DFT results

| Compound | Space group | System | Method | Remark | Result |
|---|---|---|---|---|---|
| ZnVO(PO4) | No. 15 | - | r²SCAN+U | - | mean Zn on-site force constant 176 N/m; mean V on-site force constant 333 N/m; mean P on-site force constant 968 N/m; mean O on-site force constant 324 N/m |
| Y4O4S3 | No. 38 | CB electrons | r²SCAN with spin–orbit coupling | - | S (600 K, doping 1e+18 cm⁻³) -611 μV K⁻¹; S (600 K, doping 1e+19 cm⁻³) -414 μV K⁻¹; S (600 K, doping 1e+20 cm⁻³) -226 μV K⁻¹; S (600 K, doping 1e+21 cm⁻³) -73 μV K⁻¹ |
| Ru2CrGe | Fm-3m | - | r²SCAN | - | hull distance 0.0 meV per atom; E_coh 5.29 eV atom⁻¹; calculated density 10.23 g/cm3 |
| KVH2Cl8 | No. 2 | - | r²SCAN+rVV10 | - | F_vib including zero-point energy at 50 K 58 meV per atom; F_vib including zero-point energy at 100 K 52 meV per atom; F_vib including zero-point energy at 200 K 31 meV per atom; F_vib including zero-point energy at 298 K 0.0 meV per atom; F_vib including zero-point energy at 600 K -135 meV per atom; F_vib including zero-point energy at 1000 K -369 meV per atom |
| anatase HfO2 | I41/amd | - | r²SCAN | - | electron Fröhlich coupling constant 1.92; polaron binding energy E_pol (electron) 166 meV; polaronic electron mass 0.96 mₑ; effective LO phonon energy ħω_LO 85 meV |
| Na4Mn2O5 | No. 70 | - | r²SCAN+U | - | phonon cut-off frequency ν_max 646 cm-1; ω_LO,max at Γ 642 cm-1; centroid of the phonon DOS 319 cm-1; Debye temperature from the mean phonon frequency 612 K; max. phononic bandgap width 0 cm-1; zero-point energy correction 59.4 meV per atom |
| Pd3Cu2Ag | No. 123 | - | r²SCAN | - | resistivity ρ_a at room temperature 3.6 μΩ cm; resistivity parallel to c at room temperature 4.8 μΩ cm |
| Nb4CoP | No. 124 | - | r²SCAN | - | transition temperature T_c calculated with μ* set to 0.10 4.1 K; transition temperature T_c calculated with μ* set to 0.16 1.6 K |
| hexagonal delafossite YCuO2 | - | - | r²SCAN | - | ion-clamped dielectric constant 4.64; ionic dielectric constant 5.69; refractive index 2.15; linear birefringence 0.156; sub-bandgap reflectance 0.134; clamped-ion polarisability 8.01 Å³ per formula unit |
| Sr2FePdO6 | No. 148 | at 300 K | r²SCAN+U | These force constants put the top of the spectrum at 605 cm⁻¹, where frozen waves give 657, so the fit is doubtful; metallic, and in good metals electrons carry most of the heat; the lattice part leaves out scattering by electrons, so may be too high | κ_L ∥ a (within one 100 nm grain) 1.5 W/m·K; b-axis lattice thermal conductivity of a single 100 nm grain 1.5 W/m·K; κ_L along c in a single 100 nm grain 1.6 W/m·K |
| Ba4RhSbO8 | No. 65 | at 600 K | r²SCAN | - | cutoff frequency for 50% of the phonon heat transport 52 cm-1; cutoff frequency for 90% of the phonon heat transport 303 cm-1 |
| Na2Ni(SeO4)2·2H2O | No. 2 | - | r²SCAN+U and HSE06 | - | static dielectric constant κ 6.8 |
| K2SiP2 | No. 72 | CB electrons | HSE06 with spin–orbit coupling | - | S (600 K, doping 1e+18 cm⁻³) -614 μV K⁻¹; S (600 K, doping 1e+19 cm⁻³) -417 μV K⁻¹; S (600 K, doping 1e+20 cm⁻³) -226 μV K⁻¹; S (600 K, doping 1e+21 cm⁻³) -92 μV K⁻¹ |
| YMgCuP2 | P3m1 | - | r²SCAN | - | electron Fröhlich coupling constant 0.513; polaron binding energy E_pol (electron) 18 meV; polaronic electron mass 0.51 mₑ; Fröhlich α (holes) 0.421; h⁺ polaron binding energy 14 meV; hole effective mass including the polaron correction 0.36 mₑ |
| kesterite Ag2ZnSnTe4 | - | - | r²SCAN+rVV10 | - | c_v at 298 K 0.213 J/g·K |
| SrCo3(PO4)3 | No. 74 | at 600 K | r²SCAN+U | - | a-axis lattice thermal conductivity 2.1 W/m·K; LTC along the b-axis 2.1 W/m·K; κ_lat (c axis) 2.7 W/m·K |
| Cu2B2Se3S | C2 | - | r²SCAN | signs depend on the cell's orientation | piezoelectric strain constant d14 -2.8 pC/N; piezoelectric strain constant d16 1.2 pC/N; piezoelectric strain constant d21 -0.1 pC/N; piezoelectric strain constant d22 0.2 pC/N; piezoelectric strain constant d23 0.3 pC/N; piezoelectric strain constant d25 -1.2 pC/N |
| AgAuF6 | No. 149 | at 300 K | r²SCAN | - | a-axis lattice thermal conductivity 1.0 W/m·K; LTC along the b-axis 1.0 W/m·K; κ_lat (c axis) 2.0 W/m·K |
| YOF | No. 70 | - | r²SCAN | has imaginary modes; without LO-TO splitting | maximum zone-center phonon frequency (no LO-TO splitting) 592 cm-1 |
| Y3In5 | No. 63 | - | r²SCAN | - | resistivity ρ_a at room temperature 39 μΩ cm; b-axis resistivity at room temperature 60 μΩ cm; resistivity parallel to c at room temperature 40 μΩ cm |
| LaZnPO | No. 129 | at 600 K | r²SCAN | - | Λ_median of heat-carrying phonons 13 nm; median v_g (heat carriers) 2.5 km s⁻¹; median phonon lifetime (heat-carrying modes) 5.8 ps |
| BaMgSiO4 | P63 | - | r²SCAN | has imaginary modes | min. phonon freq. (imag. as negative) -24 cm-1; phonon cut-off frequency ν_max 997 cm-1; ω_LO,max at Γ 997 cm-1 |
| CsNdZnTe3 | No. 63 | - | r²SCAN+rVV10 | - | root-mean-square displacement of Cs along one axis at 298 K 0.165 Å; root-mean-square displacement of Nd along one axis at 298 K 0.121 Å; root-mean-square displacement of Zn along one axis at 298 K 0.138 Å; root-mean-square displacement of Te along one axis at 298 K 0.121 Å |
| Y2ZnSe4 spinel | - | - | r²SCAN and r²SCAN+rVV10 | - | highest longitudinal-optic (LO) polar mode frequency 252 cm-1 |